Calculated properties

When Co5NbTi4 [P4/mmm] (at 16 GPa) is calculated with r2SCAN, the spin polarization ratio near the Fermi energy is 31.13 %.